| formula | method | Ru-C distance to the leaving ligand in the reactant [Å] | total Wiberg-Mayer bond order to the leaving ligand | relaxed force constant of the bond that breaks [N/m] | Bader charge on the leaving ligand in the reactant [e] | electronic dissociation energy to unrelaxed fragments [kJ/mol] |
|---|---|---|---|---|---|---|
| gas-phase reaction Ru(CO)4(PH3) → Ru(CO)3(PH3) + CO | PBE0-D3(BJ) | 1.932 | 0.84 | 263 | -0.16 | 235 |